r2SCAN meta-GGA predicts that Ca2IrPdAl4 (Amm2, orthorhombic) has a C44 of 34.5 GPa, a C55 of 33.9 GPa and a C66 of 70.0 GPa.
r2SCAN meta-GGA gives Mn6FeSnN2 (P4/mmm) a C11 of 220 GPa, a C12 of 73.2 GPa, a C13 of 81.2 GPa, a C33 of 217 GPa, a C44 of 77.1 GPa and a C66 of 78.2 GPa.
r2SCAN+rVV10 predicts that CoAl2Se4 (R-3m, rhombohedral) has a C11 of 102 GPa, a C12 of 35.6 GPa, a C13 of 12.7 GPa, a C33 of 49.5 GPa, a C44 of 10.9 GPa and a C14 of -1.8 GPa.
r2SCAN meta-GGA gives YRhGe3 (I4mm, tetragonal) a C11 of 169 GPa, a C12 of 75.5 GPa, a C13 of 81.7 GPa, a C33 of 171 GPa, a C44 of 36.5 GPa and a C66 of 38.7 GPa.
r2SCAN meta-GGA predicts that CaRuIrAs2 (I-4m2) has a C11 of 207 GPa, a C12 of 93.8 GPa, a C13 of 55.4 GPa, a C33 of 73.4 GPa, a C44 of 3.6 GPa and a C66 of 98.2 GPa.
r2SCAN+U predicts that NaUO3 (Pnma) has a C11 of 169 GPa, a C12 of 46.8 GPa, a C13 of 72.8 GPa, a C22 of 209 GPa, a C23 of 29.1 GPa and a C33 of 156 GPa.
r2SCAN meta-GGA gives V5S8 (P-1) a C44 of 48.1 GPa, a C55 of 48.4 GPa, a C66 of 47.0 GPa, a C14 of -0.6 GPa, a C15 of 6.7 GPa and a C16 of -0.6 GPa.
r2SCAN meta-GGA gives Ti5Sn2C3 (R-3m, rhombohedral) a C11 of 324 GPa, a C12 of 92.7 GPa, a C13 of 77.4 GPa, a C33 of 304 GPa, a C44 of 111 GPa and a C14 of 0.3 GPa.
r2SCAN+U predicts that Zn3CoO4 (Pmn21) has a C11 of 207 GPa, a C12 of 129 GPa, a C13 of 114 GPa, a C22 of 207 GPa, a C23 of 114 GPa and a C33 of 215 GPa.
r2SCAN meta-GGA predicts that Ti6VAl5 (P2/m, monoclinic) has a C11 of 239 GPa, a C12 of 68.5 GPa, a C13 of 33.4 GPa, a C22 of 224 GPa, a C23 of 52.0 GPa and a C33 of 260 GPa.
r2SCAN+rVV10 predicts that CsFe2Se3 (Cmcm, orthorhombic) has a C44 of 10.2 GPa, a C55 of 22.7 GPa and a C66 of 11.5 GPa.
r2SCAN meta-GGA gives LaAgBiO (P4/nmm, tetragonal) a C11 of 86.5 GPa, a C12 of 72.9 GPa, a C13 of 44.7 GPa, a C33 of 72.1 GPa, a C44 of 32.0 GPa and a C66 of 44.2 GPa.
r2SCAN+rVV10 gives Y5Te5S2 (C2/m, monoclinic) a C46 of -4.3 GPa.
r2SCAN meta-GGA predicts that alpha-Bi2O3 (P21/c) has a C11 of 108 GPa, a C12 of 47.0 GPa, a C13 of 47.4 GPa, a C22 of 60.9 GPa, a C23 of 21.7 GPa and a C33 of 134 GPa.
r2SCAN meta-GGA predicts that Ag2Mg3F8 (C2/m, monoclinic) has a C44 of 21.6 GPa, a C55 of 17.2 GPa, a C66 of 7.0 GPa, a C15 of 4.9 GPa, a C25 of 0.0 GPa and a C35 of 12.0 GPa.
r2SCAN meta-GGA predicts that ZrGa2Al3 (C2/c, monoclinic) (remark: elastically unstable) has a C46 of 8.1 GPa.
r2SCAN meta-GGA predicts that ordered CuIn0.5Al0.5Se1.5S0.5 (P1, triclinic) has a C24 of 0.6 GPa, a C25 of 0.0 GPa, a C26 of 0.9 GPa, a C34 of 0.6 GPa, a C35 of -0.5 GPa and a C36 of 0.0 GPa.
r2SCAN+U gives BaFe2(P2O7)2 (P-1, triclinic) a C11 of 143 GPa, a C12 of 40.1 GPa, a C13 of 18.0 GPa, a C22 of 150 GPa, a C23 of 13.9 GPa and a C33 of 97.6 GPa.
r2SCAN meta-GGA predicts that BaAgSi2 (Cmcm, orthorhombic) has a C44 of 44.8 GPa, a C55 of 39.2 GPa and a C66 of 46.5 GPa.
r2SCAN meta-GGA predicts that YMgPt2Ga4 (Amm2, orthorhombic) has a C11 of 128 GPa, a C12 of 102 GPa, a C13 of 76.4 GPa, a C22 of 194 GPa, a C23 of 73.2 GPa and a C33 of 182 GPa.
r2SCAN meta-GGA predicts that PdPt5Ag2 (I4/mmm, tetragonal) has a C11 of 254 GPa, a C12 of 196 GPa, a C13 of 164 GPa, a C33 of 248 GPa, a C44 of 60.6 GPa and a C66 of 106 GPa.
r2SCAN+rVV10 gives C34H32N4O8Zn2 (P-1, triclinic) a C24 of 3.7 GPa, a C25 of -0.2 GPa, a C26 of -0.7 GPa, a C34 of 1.8 GPa, a C35 of 7.4 GPa and a C36 of 3.6 GPa.
r2SCAN meta-GGA gives La2YC6 (C2/m, monoclinic) a C44 of 54.1 GPa, a C55 of 99.3 GPa, a C66 of 27.0 GPa, a C15 of -96.4 GPa, a C25 of 26.4 GPa and a C35 of -6.7 GPa.
r2SCAN meta-GGA predicts that Zn3InGaO6 (Cm, monoclinic) has a C44 of 53.7 GPa, a C55 of 51.7 GPa, a C66 of 50.5 GPa, a C15 of 0.5 GPa, a C25 of 3.1 GPa and a C35 of -5.9 GPa.
r2SCAN+U gives LiMnFeF6 (P321) a C11 of 113 GPa, a C12 of 49.7 GPa, a C13 of 54.2 GPa, a C33 of 91.7 GPa, a C44 of 36.6 GPa and a C14 of -8.7 GPa.
r2SCAN meta-GGA predicts that RbNaLi6Si2O8 (C2/m) has a C44 of 45.4 GPa, a C55 of 36.3 GPa, a C66 of 44.5 GPa, a C15 of 8.7 GPa, a C25 of 2.1 GPa and a C35 of -7.3 GPa.
r2SCAN meta-GGA predicts that Y2CS (R-3m) has a C11 of 219 GPa, a C12 of 58.2 GPa, a C13 of 56.6 GPa, a C33 of 210 GPa, a C44 of 83.5 GPa and a C14 of 12.7 GPa.
r2SCAN meta-GGA gives Ta4MoS8 (P6_3/mmc, hexagonal) a C11 of 230 GPa, a C12 of 64.4 GPa, a C13 of 44.8 GPa, a C33 of 152 GPa and a C44 of 64.5 GPa.
r2SCAN+rVV10 predicts that MgGaAlTe3Se (P1, triclinic) has a C45 of -0.4 GPa, a C46 of -0.1 GPa and a C56 of 0.9 GPa.
r2SCAN+rVV10 gives C18H10FeN6Ni (Pnnm, orthorhombic) a C11 of 55.1 GPa, a C12 of 3.4 GPa, a C13 of 48.5 GPa, a C22 of 38.8 GPa, a C23 of -0.3 GPa and a C33 of 74.1 GPa.
r2SCAN meta-GGA gives TaPt6Ag (P4/mmm, tetragonal) a C11 of 331 GPa, a C12 of 197 GPa, a C13 of 204 GPa, a C33 of 319 GPa, a C44 of 102 GPa and a C66 of 98.8 GPa.
r2SCAN meta-GGA predicts that La2Mo2O9 (P1) has a C45 of 0.9 GPa, a C46 of -1.0 GPa and a C56 of -6.6 GPa.